Calculated properties

BaRu2Ge2 (space group Fddd, orthorhombic) / r²SCAN, from the optical spectrum / plasma frequency ω_p of the free electrons: 1.73 eV
beta-CsBiS2 (space group P21/c, monoclinic) / DD-r²SCANH with spin-orbit coupling / calculated E_gap: 2.62 eV [experimental value: band gap 1.43 eV (β, CsSbS2 type)]
BaCu2P2 (space group I4/mmm, tetragonal) / rev-vdW-DF2 / mass per unit volume: 6.05 g/cm³ / density of states at the Fermi level: 0.18 per eV per atom
ordered TlI0.5Br0.5 (space group P4/mmm, tetragonal) / r²SCAN+rVV10 / mass per unit volume: 7.60 g/cm³ / energy above the convex hull of competing phases: 10 meV atom⁻¹ / atomisation energy per atom: 2.74 eV/atom
Ti2In12N (space group P-3m1, trigonal) / r²SCAN+rVV10 / calculated E_gap: 0.00 eV
Cs2HfP2 (space group Ibam, orthorhombic) / G0W0 from r²SCAN / G0W0-corrected r2SCAN minimum direct band gap: 1.92 eV / smallest vertical gap minus band gap by single-shot GW on r2SCAN orbitals: 0.10 eV
NaMgSb (space group Pnma, orthorhombic) / r²SCAN+rVV10 / DOS effective mass of electrons m_de: 1.45 m₀ / m*_e along the lightest axis: 0.40 m₀ / electron effective mass in the heaviest direction: 0.70 m₀ / energy of the next band above the CBM at the same k-point, relative to the CBM: 0.73 eV / density of states effective mass of holes m_dh: 1.15 m₀ / hole effective mass in the lightest direction: 0.28 m₀
RbCd2 (space group Fd-3m) / r²SCAN / V/N: 32.1 A^3/atom